Formula, Method, Remark, Result
Pm-3m ThRh3(110) with a Fm-3m nickel(110) overlayer, r²SCAN+rVV10, -, work of separation 4.22 J/m²; shortest distance across 2.35 Å; contact potential 0.27 eV
Ba(110) on ZrO2(001) (tetragonal zirconia structure), r²SCAN+rVV10, this method failed its lab check, work of separation 1.21 J/m²; work of adhesion (at most twice the metal's surface energy) 0.80 J/m²; contact angle 0 degrees